First-principles data

Ba5AuP (space group P21/m) was studied in r²SCAN+rVV10, where its bulk modulus B equals 13 GPa.
NaLaRhH₅ (space group P4/nmm) was studied in r2SCAN, where its in-plane (ab) electron effective mass equals 0.92 m_0 and its electron mass parallel to the c-axis equals 34 m_0.
Within r2SCAN, SrNi₅P₂ (space group Immm) is found to have an imaginary dielectric function ε2 (interband only) at 3 eV of 7.8 and an imaginary dielectric function ε2 (interband only) at 5 eV of 5.3.
Pu₂Al₃Ge (space group R-3m) was studied in r2SCAN, where its Pu spin moment magnitude (with SOC) equals 4.93 Bohr magnetons.
Ir5GaAl4 (space group P4/mmm) was studied in r2SCAN, where its DOS(EF) (with SOC) equals 0.20 per eV per atom.
Within r²SCAN shifted to the HSE06 gap, TlZnPdF₆ (space group Imma) is found to have a real part of the refractive index for E ∥ a at 589 nm of 1.78, a nb(589 nm) of 2.09 and a n (E ∥ c, λ = 589 nm) of 1.76.
La₂AgAlSe₅ (space group Cmc2₁) was studied in r²SCAN+rVV10 shifted to the HSE06 gap, where its static refractive index n(0) equals 2.80, its high-frequency dielectric constant equals 7.86, its refractive index at a wavelength of 589 nm equals 3.16, its optical anisotropy Δn in the long-wavelength limit equals 0.020, its birefringence Δn at 589 nm equals 0.096 and its photon energy at which the direct absorption coefficient reaches 1 μm⁻¹ equals 1.98 eV.
Within r2SCAN, Mg₂Ga₅Al₂ (space group P-1) is found to have a principal EFG component Vzz at the Mg site of -0.26 ×10²¹ V/m², a magnesium electric field gradient (EFG) asymmetry parameter of 0.21, a magnitude of CQ(Mg) of 1.28 MHz, a maximum magnesium nuclear quadrupole resonance (NQR) frequency of 0.379 MHz, a principal EFG component Vzz at the Al site of -0.78 ×10²¹ V/m² and an aluminum electric field gradient (EFG) asymmetry parameter of 0.94.
Within r2SCAN, HfTcRhSn (space group F-43m) is found to have an imaginary dielectric function ε2 (interband only) at 0.5 eV of 11, an imaginary dielectric function ε2 (interband only) at 0.75 eV of 8.9, an imaginary dielectric function ε2 (interband only) at 1 eV of 8.8, an imaginary dielectric function ε2 (interband only) at 1.25 eV of 15, an imaginary dielectric function ε2 (interband only) at 1.5 eV of 25 and an imaginary dielectric function ε2 (interband only) at 2 eV of 25.
La₃Te₂S₂ (space group C2/m) was studied in r²SCAN+rVV10, where its spectral reflectance R(λ) at 450 nm equals 25 %, its spectral reflectance R(λ) at 550 nm equals 16 %, its spectral reflectance R(λ) at 633 nm equals 17 % and its spectral reflectance R(λ) at 650 nm equals 17 %.
La₂Pt₄Ga₃ (space group Cmce) was studied in r2SCAN, where its per-atom electron population of the occupied Ga(4s) states equals 1.2, its band center ε_4s − EF of occupied Ga states equals -7.02 eV, its per-atom electron population of the occupied Ga(4p) states equals 2.1 and its band center ε_4p − EF of occupied Ga states equals -3.62 eV.
Li6TeS2 (space group I4/mmm) was studied in r²SCAN with spin–orbit coupling, where its SOC-induced valence-band spin splitting equals 0.00 meV, its linear-in-k valence-band spin-splitting parameter equals 0.00 eV Å, its conduction-band spin splitting equals 0.00 meV and its k-linear conduction-band spin-splitting coefficient equals 0.00 eV Å.
Within r²SCAN+U, Ca₃FeAlZr₂SiO₁₂ (space group I-42d) is found to have a c-axis hole effective mass of 3.1 m_0.
Within HSE06, Rb3Pa3UN8 (space group R-3m) is found to have a calculated band-gap energy of 3.1 eV.
Ti₄Zn₃Al (space group Pmmm) was studied in r2SCAN, where its shortest Ti–Ti distance equals 2.78 Å, its minimum titanium–zinc bond distance d_min equals 2.79 Å and its minimum zinc–aluminum bond distance d_min equals 2.80 Å.
Li₂CuI₄ (space group P-42m) was studied in r²SCAN+rVV10, where its electron effective mass equals 2.20 m_0.
Within r²SCAN+rVV10, SbTe₂Se₆ (space group C2/m) is found to have an imaginary dielectric function ε2 (interband only) at 0.5 eV of 21, an imaginary dielectric function ε2 (interband only) at 0.75 eV of 7.0, an imaginary dielectric function ε2 (interband only) at 1 eV of 2.5, an imaginary dielectric function ε2 (interband only) at 1.25 eV of 5.6, an imaginary dielectric function ε2 (interband only) at 1.5 eV of 8.1 and an imaginary dielectric function ε2 (interband only) at 2 eV of 18.
HfZr₃Se₆ (space group C2/m) was studied in r2SCAN, where its bare intraband plasma frequency ħω_p equals 3.75 eV, its smallest principal value of unscreened ħω_p equals 2.77 eV, its lowest plasmon energy ħω_pl equals 19.36 eV, its fraction of incident sunlight absorbed by an opaque specimen equals 55 %, its visible transmittance T_vis at a film thickness of 10 nm equals 64 % and its hyperbolic bandwidth equals 0.18 eV.
Sc₃RhPd₂ (space group P4/mmm) was studied in r2SCAN, where its σ_abs/V for a small spherical nanoparticle in water at λ = 400–700 nm equals 27 μm²/μm³ and its σ_abs/V for a small spherical nanoparticle in water at λ = 700–1350 nm equals 7.2 μm²/μm³.
Y₂CTe (space group P6₃/mmc) was studied in r2SCAN, where its g(EF) equals 0.089 per eV per atom.
V₄Re (space group R-3m) was studied in r2SCAN, where its DOS(EF) (with SOC) equals 1.12 per eV per atom.
KInAl2Cl8 (space group R-3) was studied in r²SCAN+rVV10, where its minimum aluminum–chlorine bond distance d_min equals 2.14 Å, its minimum indium–chlorine bond distance d_min equals 3.28 Å and its minimum potassium–chlorine bond distance d_min equals 3.30 Å.
Ta₈Co (space group I4/mmm) was studied in r2SCAN, where its bare intraband plasma frequency ħω_p equals 5.03 eV, its smallest principal value of unscreened ħω_p equals 4.35 eV, its lowest plasmon energy ħω_pl equals 21.79 eV, its −ε1/ε2 at 633 nm equals 0.22, its fraction of incident sunlight absorbed by an opaque specimen equals 35 % and its visible transmittance T_vis at a film thickness of 10 nm equals 21 %.
U2Ru3Be (space group R-3m) was studied in r2SCAN, where its calculated Eg^SOC equals 0.00 eV.